* LaAlO$_{3}$ in the amorphous state, reaction Al-O + H2 → Al-H + H-O of one molecule with one Al-O bond, at one 1.76 Å bond of the attacked AlO4 unit, selected for low transition-state energy, the leaving O bound to 1 Al and 3 La at 84°, 123° and 131° from the bond: PBE0-D3(BJ) on r2SCAN+rVV10 geometries (remark: a learned potential made the glass) theoretical gap of the cell at Γ (before the molecule comes) 5.87 eV, theoretical gap of the cell at Γ (with the molecule beside it, before it reacts) 5.87 eV
* La$_{2}$Si$_{2}$O$_{7}$ in the amorphous state, reaction Si-O + HF → Si-F + H-O of one molecule with one Si-O bond, at one 1.63 Å bond chosen for a low-energy saddle point, where the Si under attack has 4 O neighbours and the leaving O has 1 Si and 2 La, its other bonds lying at 94° and 133° to this one: PBE0-D3(BJ) on r2SCAN+rVV10 geometries (remark: a learned potential made the glass) theoretical gap of the cell at Γ (before the molecule comes) 6.96 eV
* densified a-SiO$_{2}$, reaction Si-O + H2 → Si-H + H-O of one molecule with one Si-O bond, site selected as typical, Si–O distance 1.63 Å, first shell of 4 O for the attacked Si and 2 Si for the leaving O, Si–O–Si = 131°: PBE0-D3(BJ) on r2SCAN+rVV10 geometries (remark: the glass is a bond-switching model; a higher saddle may lie on the way) theoretical gap of the cell at Γ (at the transition state) 7.08 eV
* phosphosilicate glass with one P to eight Si (modelled as Si32P4O74), reaction Si-O + CH3OH → Si-OCH3 + H-O of one molecule with one Si-O bond, at one 1.62 Å bond picked as typical, with the attacked Si bonded to 4 O, and the leaving O to 2 Si at an angle of 131° to the bond: PBE0-D3(BJ) on r2SCAN+rVV10 geometries (remark: the glass is a bond-switching model) theoretical gap of the cell at Γ (before the molecule comes) 7.79 eV, theoretical gap of the cell at Γ (with the molecule beside it, before it reacts) 7.01 eV, theoretical gap of the cell at Γ (at the transition state) 7.34 eV, theoretical gap of the cell at Γ (in the product) 7.70 eV
* Al$_{3}$O$_{3}$N in the amorphous state, reaction Al-O + HCl → Al-Cl + H-O of one molecule with one Al-O bond, a single 1.7 Å bond, picked for its low product energy, between the attacked Al (bound to 4 O) and the leaving O (bound to 2 Al, bond angle 166°): r2SCAN+rVV10 (remark: a learned potential made the glass) theoretical gap of the cell at Γ (before the molecule comes) 3.76 eV
* hydrogenated amorphous silicon carbide (SiC:H) with 42% H (modelled as Si40C44H60), reaction Si-Si + CH3OH → Si-OCH3 + H-Si of one molecule with one Si-Si bond, at one 2.39 Å bond picked for a low transition state, with the attacked Si bonded to 2 C and 2 Si, and the leaving Si to 1 H, 2 C and 1 Si at angles of 98°, 116° and 116° to the bond: PBE0-D3(BJ) on r2SCAN+rVV10 geometries (remark: the glass is a bond-switching model) theoretical gap of the cell at Γ (before the molecule comes) 4.35 eV, theoretical gap of the cell at Γ (with the molecule beside it, before it reacts) 4.28 eV, theoretical gap of the cell at Γ (at the transition state) 3.92 eV, theoretical gap of the cell at Γ (in the product) 4.28 eV
* amorphous SiO2 with one OH group to six Si (modelled as Si36O75H6), reaction Si-OH + HBr → Si-Br + H2O of one molecule with one Si-OH bond, at one 1.62 Å bond picked for a low product, with the attacked Si bonded to 4 O, and the leaving O to 1 H and 1 Si at an angle of 118° to the bond: PBE0-D3(BJ) on r2SCAN+rVV10 geometries (remark: the glass is a bond-switching model) theoretical gap of the cell at Γ (before the molecule comes) 8.32 eV, theoretical gap of the cell at Γ (with the molecule beside it, before it reacts) 6.86 eV, theoretical gap of the cell at Γ (at the transition state) 6.85 eV, theoretical gap of the cell at Γ (in the product) 7.49 eV
* amorphous SrTiO3, reaction Ti-O + HF → Ti-F + H-O of one molecule with one Ti-O bond, at one 1.79 Å bond picked for a low transition state, with the attacked Ti bonded to 5 O, and the leaving O to 2 Ti and 1 Sr at angles of 106° and 157° to the bond: r2SCAN+rVV10 (remark: a learned potential made the glass; the molecule falls apart with no barrier; the attacked bond doesn't fully break) theoretical gap of the cell at Γ (in the product) 3.63 eV
* amorphous HfSiO4, reaction Si-O + CH3OH → Si-OCH3 + H-O of one molecule with one Si-O bond, at one 1.62 Å bond picked for a low transition state, with the attacked Si bonded to 4 O, and the leaving O to 1 Si and 2 Hf at angles of 93° and 171° to the bond: PBE0-D3(BJ) on r2SCAN+rVV10 geometries (remark: a learned potential made the glass; the highest of 2 saddles; the attacked bond doesn't fully break; a higher saddle may lie on the way) theoretical gap of the cell at Γ (at the transition state) 6.13 eV
* silicon-rich a-SiN:H ([H] = 13 at.%, cell composition Si$_{52}$N$_{56}$H$_{16}$), reaction Si-Si + H2 → Si-H + H-Si of one molecule with one Si-Si bond, Si–Si bond of 2.37 Å selected to give a low product energy, with 3 N and 1 Si around the attacked Si and 3 N plus 1 Si on the leaving Si, at angles of 98°, 98° and 117° to the bond: PBE0-D3(BJ) on r2SCAN+rVV10 geometries (remark: the glass is a bond-switching model; the highest of 2 saddles) theoretical gap of the cell at Γ (at the transition state) 3.97 eV
* InGaZnO$_{4}$ in the amorphous state, reaction Zn-O + H2S → Zn-SH + H-O of one molecule with one Zn-O bond, at one 2.06 Å bond picked as typical, with the attacked Zn bonded to 5 O, and the leaving O to 1 Ga, 1 Zn and 2 In at angles of 95°, 104° and 125° to the bond: PBE0-D3(BJ) on r2SCAN+rVV10 geometries (remark: a learned potential made the glass; the molecule falls apart with no barrier) theoretical gap of the cell at Γ (in the product) 3.17 eV
* F-doped silicon oxide (SiOF) with 7 at.% F (amorphous Si$_{36}$F$_{8}$O$_{68}$ model), reaction Si-O + H2S → Si-SH + H-O of one molecule with one Si-O bond, single site selected for low E$_{TS}$, d(Si–O) = 1.62 Å, θ(Si–O–Si) = 122°, attacked Si bonded to 1 F + 3 O, leaving O to 2 Si: PBE0-D3(BJ) on r2SCAN+rVV10 geometries (remark: the glass is a bond-switching model) theoretical gap of the cell at Γ (before the molecule comes) 8.41 eV, theoretical gap of the cell at Γ (with the molecule beside it, before it reacts) 6.07 eV, theoretical gap of the cell at Γ (at the transition state) 7.06 eV, theoretical gap of the cell at Γ (in the product) 6.58 eV
* La$_{2}$Hf$_{2}$O$_{7}$ in the amorphous state, reaction La-O + HF → La-F + H-O of one molecule with one La-O bond, one site selected for a low-lying product, d(La–O) = 2.28 Å, ∠La–O–La = 91° and 147° involving this bond, attacked La with 7 O neighbors, leaving O with 3 La: PBE0-D3(BJ) on r2SCAN+rVV10 geometries (remark: a learned potential made the glass) theoretical gap of the cell at Γ (before the molecule comes) 6.05 eV
* a-SiBCN (8 at.% H, Si$_{28}$B$_{24}$N$_{54}$C$_{8}$H$_{10}$ supercell), reaction Si-N + HBr → Si-Br + H-N of one molecule with one Si-N bond, at one 1.66 Å bond picked as typical, with the attacked Si bonded to 3 N and 1 C, and the leaving N to 1 B and 1 Si at an angle of 144° to the bond: PBE0-D3(BJ) on r2SCAN+rVV10 geometries (remark: the glass is a bond-switching model; this glass's gap and easiest reactions may be those of defects; the molecule splits at another bond first; the attacked bond doesn't fully break) theoretical gap of the cell at Γ (in the product) 4.22 eV
* GeSe in the amorphous state, reaction Ge-Se + H2 → Ge-H + H-Se of one molecule with one Ge-Se bond, cleavage of one 2.53 Å bond selected for a low-lying TS, attacked Ge coordinated to 2 Se and 1 Ge, departing Se to 2 Ge, bond angle 99° at that Se: r2SCAN+rVV10 (remark: a learned potential made the glass; the highest of 2 saddles; a higher saddle may lie on the way) theoretical gap of the cell at Γ (at the transition state) 1.05 eV
* ZrSiO$_{4}$ in the amorphous state, reaction Si-O + H2 → Si-H + H-O of one molecule with one Si-O bond, one scissile bond (1.61 Å, chosen for a low TS), attacked Si center bound to 4 O, leaving-group O to 1 Si and 1 Zr at 126° to the scissile bond: PBE0-D3(BJ) on r2SCAN+rVV10 geometries (remark: a learned potential made the glass) theoretical gap of the cell at Γ (before the molecule comes) 6.26 eV, theoretical gap of the cell at Γ (with the molecule beside it, before it reacts) 6.24 eV
* In$_{2}$O$_{3}$ in the amorphous state, reaction In-O + H2S → In-SH + H-O of one molecule with one In-O bond, one 2.32 Å In–O bond selected for low product energy, attacked In with 5 O neighbours, leaving O with 4 In neighbours at 90°, 105° and 135° to the bond: PBE0-D3(BJ) on r2SCAN+rVV10 geometries (remark: a learned potential made the glass) theoretical gap of the cell at Γ (before the molecule comes) 2.84 eV
* GeO$_{2}$ in the amorphous state, reaction Ge-O + HCl → Ge-Cl + H-O of one molecule with one Ge-O bond, for one 1.75 Å Ge–O bond chosen for its low-energy transition state, attacked Ge coordinated by 4 O, leaving O by 2 Ge, Ge–O–Ge angle 119°: PBE0-D3(BJ) on r2SCAN+rVV10 geometries (remark: a learned potential made the glass; the highest of 3 saddles; a higher saddle may lie on the way) theoretical gap of the cell at Γ (at the transition state) 5.77 eV
* GeS$_{2}$ in the amorphous state, reaction Ge-S + HBr → Ge-Br + H-S of one molecule with one Ge-S bond, for one 2.35 Å Ge–S bond chosen for its low-energy transition state, attacked Ge coordinated by 2 S, leaving S by 2 Ge, Ge–S–Ge angle 83°: PBE0-D3(BJ) on r2SCAN+rVV10 geometries (remark: a learned potential made the glass) theoretical gap of the cell at Γ (before the molecule comes) 3.29 eV, theoretical gap of the cell at Γ (with the molecule beside it, before it reacts) 3.24 eV, theoretical gap of the cell at Γ (at the transition state) 3.21 eV, theoretical gap of the cell at Γ (in the product) 3.35 eV
* low-k organosilicate glass (SiCOH) with a 1:3 CH3:Si ratio (Si$_{30}$C$_{10}$O$_{55}$H$_{30}$ supercell), reaction Si-CH3 + H2S → Si-SH + CH4 of one molecule with one Si-CH3 bond, one typical bond, r = 1.83 Å, θ(Si–C–X) = 110°/111°/112°, nearest neighbors of attacked Si: 3 O and 1 C, of leaving C: 3 H and 1 Si: PBE0-D3(BJ) on r2SCAN+rVV10 geometries (remark: the glass is a bond-switching model) theoretical gap of the cell at Γ (before the molecule comes) 8.08 eV, theoretical gap of the cell at Γ (with the molecule beside it, before it reacts) 6.43 eV, theoretical gap of the cell at Γ (at the transition state) 5.90 eV, theoretical gap of the cell at Γ (in the product) 6.84 eV
* MgSiO$_{3}$ in the amorphous state, reaction Mg-O + H2 → Mg-H + H-O of one molecule with one Mg-O bond, one typical site with d(Mg–O) = 1.99 Å, CN(attacked Mg) = 5 O, CN(leaving O) = 1 Si + 2 Mg, angles at O = 121° and 145° to this bond: PBE0-D3(BJ) on r2SCAN+rVV10 geometries (remark: a learned potential made the glass) theoretical gap of the cell at Γ (before the molecule comes) 6.20 eV, theoretical gap of the cell at Γ (with the molecule beside it, before it reacts) 6.30 eV
* a-Si:H (10% H, H$_{12}$Si$_{108}$ cell), reaction Si-Si + HBr → Si-Br + H-Si of one molecule with one Si-Si bond, at one 2.33 Å bond selected for its low-energy transition state, attacked Si coordinated to 4 Si, leaving Si to 4 Si at 89°, 111° and 134° to that bond: PBE0-D3(BJ) on r2SCAN+rVV10 geometries (remark: a learned potential made the glass; the attacked bond doesn't fully break) theoretical gap of the cell at Γ (at the transition state) 2.33 eV, theoretical gap of the cell at Γ (in the product) 2.35 eV
* porous OSG low-k dielectric (SiCOH) with Si:CH3 = 3:2 (represented by Si$_{27}$C$_{18}$O$_{45}$H$_{54}$), reaction Si-CH3 + H2S → Si-SH + CH4 of one molecule with one Si-CH3 bond, for one 1.84 Å Si–C bond selected for low transition-state energy, attacked Si coordinated by 3 O and 1 C, leaving C by 3 H and 1 Si, at 111°, 111° and 111° to the breaking bond: r2SCAN+rVV10 (remark: the glass is a bond-switching model) theoretical gap of the cell at Γ (before the molecule comes) 6.24 eV, theoretical gap of the cell at Γ (with the molecule beside it, before it reacts) 4.95 eV, theoretical gap of the cell at Γ (at the transition state) 4.28 eV, theoretical gap of the cell at Γ (in the product) 5.20 eV
* amorphous ZnSnO3, reaction Zn-O + H2O → Zn-OH + H-O of one molecule with one Zn-O bond, at one 1.98 Å bond picked for a low product, with the attacked Zn bonded to 5 O, and the leaving O to 2 Zn and 2 Sn at angles of 94°, 102° and 108° to the bond: PBE0-D3(BJ) on r2SCAN+rVV10 geometries (remark: a learned potential made the glass) theoretical gap of the cell at Γ (before the molecule comes) 3.16 eV, theoretical gap of the cell at Γ (with the molecule beside it, before it reacts) 3.11 eV
* x = 1.5 composition of a-SiOₓ modeled by Si$_{44}$O$_{66}$, reaction Si-O + NH3 → Si-NH2 + H-O of one molecule with one Si-O bond, cleavage of one 1.64 Å bond selected for a low-lying TS, attacked Si coordinated to 3 O and 1 Si, departing O to 2 Si, bond angle 141° at that O: r2SCAN+rVV10 (remark: the glass is a bond-switching model) theoretical gap of the cell at Γ (before the molecule comes) 3.02 eV, theoretical gap of the cell at Γ (with the molecule beside it, before it reacts) 2.97 eV, theoretical gap of the cell at Γ (at the transition state) 3.03 eV, theoretical gap of the cell at Γ (in the product) 3.03 eV
* amorphous silicon oxycarbide with 9% C and no H (modelled as Si42C10O64), reaction Si-O + H2S → Si-SH + H-O of one molecule with one Si-O bond, at one 1.67 Å bond picked for a low transition state and for a low product, with the attacked Si bonded to 4 O, and the leaving O to 2 Si at an angle of 133° to the bond: PBE0-D3(BJ) on r2SCAN+rVV10 geometries (remark: the glass is a bond-switching model) theoretical gap of the cell at Γ (before the molecule comes) 6.71 eV, theoretical gap of the cell at Γ (with the molecule beside it, before it reacts) 5.83 eV, theoretical gap of the cell at Γ (at the transition state) 6.71 eV, theoretical gap of the cell at Γ (in the product) 6.03 eV
* MgAl$_{2}$O$_{4}$ in the amorphous state, reaction Al-O + HF → Al-F + H-O of one molecule with one Al-O bond, at one 1.76 Å bond chosen for a low-energy saddle point, where the Al under attack has 4 O neighbours and the leaving O has 2 Al and 1 Mg, its other bonds lying at 109° and 151° to this one: PBE0-D3(BJ) on r2SCAN+rVV10 geometries (remark: a learned potential made the glass; the attacked bond doesn't fully break; a higher saddle may lie on the way) theoretical gap of the cell at Γ (at the transition state) 6.10 eV
* Ta$_{3}$N$_{5}$ in the amorphous state, reaction Ta-N + H2 → Ta-H + H-N of one molecule with one Ta-N bond, representative scissile bond of 2.18 Å, attacked Ta center 6-fold coordinated by N, departing N 3-fold by Ta, angled 92° and 95° from that bond: PBE0-D3(BJ) on r2SCAN+rVV10 geometries (remark: a learned potential made the glass; the attacked bond doesn't fully break) theoretical gap of the cell at Γ (at the transition state) 2.98 eV, theoretical gap of the cell at Γ (in the product) 2.95 eV
* BPSG dielectric containing three boron and two phosphorus atoms per 14 silicon atoms (represented by Si$_{28}$B$_{6}$P$_{4}$O$_{75}$), reaction P-O + HBr → P-Br + H-O of one molecule with one P-O bond, at a representative 1.56 Å P–O bond, attacked P coordinated by 4 O, leaving O by 1 P and 1 Si, P–O–Si angle 138°: PBE0-D3(BJ) on r2SCAN+rVV10 geometries (remark: the glass is a bond-switching model) theoretical gap of the cell at Γ (before the molecule comes) 7.73 eV, theoretical gap of the cell at Γ (with the molecule beside it, before it reacts) 6.81 eV, theoretical gap of the cell at Γ (at the transition state) 5.23 eV, theoretical gap of the cell at Γ (in the product) 7.44 eV
* Ta$_{2}$O$_{5}$ in the amorphous state, reaction Ta-O + H2S → Ta-SH + H-O of one molecule with one Ta-O bond, site selected as typical, Ta–O distance 1.9 Å, first shell of 6 O for the attacked Ta and 2 Ta for the leaving O, Ta–O–Ta = 141°: PBE0-D3(BJ) on r2SCAN+rVV10 geometries (remark: a learned potential made the glass; the attacked bond doesn't fully break) theoretical gap of the cell at Γ (at the transition state) 5.18 eV, theoretical gap of the cell at Γ (in the product) 4.59 eV
* Hf$_{2}$Si$_{2}$O$_{5}$N$_{2}$ in the amorphous state, reaction Hf-O + H2 → Hf-H + H-O of one molecule with one Hf-O bond, attack on the Hf of an HfO6 unit at one 2.21 Å bond chosen for a low saddle point, leaving O shared by 3 Hf at 99° and 137° to that bond: PBE0-D3(BJ) on r2SCAN+rVV10 geometries (remark: a learned potential made the glass; the attacked bond doesn't fully break) theoretical gap of the cell at Γ (in the product) 4.97 eV
* HfAl$_{2}$O$_{5}$ in the amorphous state, reaction Hf-O + HBr → Hf-Br + H-O of one molecule with one Hf-O bond, one typical site with d(Hf–O) = 2.11 Å, CN(attacked Hf) = 7 O, CN(leaving O) = 2 Al + 1 Hf, angles at O = 100° and 101° to this bond: PBE0-D3(BJ) on r2SCAN+rVV10 geometries (remark: a learned potential made the glass; the molecule falls apart with no barrier; the attacked bond doesn't fully break) theoretical gap of the cell at Γ (in the product) 6.36 eV